Calculated properties

Compound & Method & Remark & Adsorption energy from the free atom (negative if bound) [eV] \\
\hline
single Co adatom on the Cu(111) surface whose outermost layer is one-quarter Ag & RPBE & the same calculation in r2SCAN+rVV10 missed its lab check on metal adatoms; the added element's arrangement is assumed & -2.540 \\
a single W adatom on Au(111) under 3% of biaxial tension & r2SCAN+rVV10 & this method missed its lab check on metal adatoms; the adatom is metastable, as it's lower once it enters or rearranges the surface & -3.523 \\
isolated Ag adatom on Cl-covered Si(111) (Cl bound 1:1 to the top-layer Si atoms) & rev-vdW-DF2 & the same calculation in r2SCAN+rVV10 missed its lab check on metal adatoms & -0.779 \\
magnesium adatom on rhodium (111) & GGA-PBEsol & the same calculation in r2SCAN+rVV10 missed its lab check on metal adatoms & -2.733 \\
individual Au adatom on Al(111) at +3% (tensile) in-plane biaxial strain & GGA-PBEsol & the same calculation in r2SCAN+rVV10 missed its lab check on metal adatoms & -3.930 \\
a single P adatom on W(100) & GGA-PBEsol & not checked against measurements & -7.359 \\
niobium adatom on iridium (100) & GGA-PBEsol & the same calculation in r2SCAN+rVV10 missed its lab check on metal adatoms & -8.828 \\